| formula | space group | system | method | calculated E_g [eV] | expt. |
|---|---|---|---|---|---|
| Li4Rb2Br5Cl | C2 | - | GGA-PBEsol | 4.22 | - |
| AlTa2 | I4/mcm | - | GGA-PBEsol | 0.00 | AlTa2 (P42/mnm): band gap = 0 eV (metallic, no gap) |
| (111)-oriented Ni8N surface | Fm-3m | 8.2-Å-thick slab | HSE | 0.00 | - |
| K2I3Br | C2/m | - | GGA-PBEsol | 1.83 | - |
| Sc5As4Se | I4/m | - | HSE | 0.00 | - |
| Zn2Ni6Ge | - | (10-10)-oriented film, approximately 12 Å thick, indexed in the ordered unit cell, with Pt on the outermost Ni sites | HSE | 0.00 | - |
| (11-20)-oriented Mo2VTiN4 surface | P-6m2 | 4.2-Å-thick slab | WC | 0.00 | - |
| (11-20)-oriented B4P3As surface | P3m1 | 6.5-Å-thick slab | optPBE-vdW | 1.30 | - |